* hydroxylated wurtzite ZnO(0001) with a bridging OH density of 5.6 × 10¹⁴ cm⁻², surface O atom (bonded to H and 2 Zn; accepting an H bond from O; 0.2 Å above the adsorbate-free surface's top heavy atom; one of 2 alike) beside reacted GaEt3 (split into C4H10Ga (on O) and C2H5 (on Zn)), surface concentration Γ = 0.92 nm⁻²: r2SCAN ΔSCF on r2SCAN+rVV10 geometries (remark: its lab check passed, but had no case like this; the slab has an unscreened polarization field; other products may be lower) final-state term of ΔEB(O 1s) relative to the substrate peak 1.01 eV